{"compound": "VPtSSe3", "space_group": "P3m1", "method": "PBE+D3(BJ)", "N(E) within ~0.2 eV of EF [states/eV per atom]": 0.463, "spin polarization P close to the Fermi level [%]": 76.57, "highest spin magnetic moment among all atomic sites [Bohr magnetons]": 1.348}
{"compound": "Co2BiAsO6", "space_group": "Cmcm", "method": "r2SCAN", "net magnetic moment μ [μB/atom]": 0.00}